DFT results

BaSr2PbS4 in Imma by HSE06 -> theoretical energy gap 3.22 eV